- vacant O site near the boundary between non-crystalline HfO2 and non-crystalline Al2O3, 3.0 Å into the amorphous HfO2 from interface 2, at a site bonded to 2 Hf: HSE (remark: one site in one model; a lower structure may be missing; this method missed its lab check) ε_vert(+2→+1) − E_VBM(a-HfO2) 5.02 eV, E(q = +1, geometry of q = +2) − E(q = +1, relaxed geometry) 1.19 eV, ε_vert(+1→+2) − E_VBM(a-HfO2) 2.48 eV, E(q = +2, geometry of q = +1) − E(q = +2, relaxed geometry) 1.34 eV, mass-weighted atomic displacement on charge capture or emission, ΔQ (+2/+1) 6.2 amu^½ Å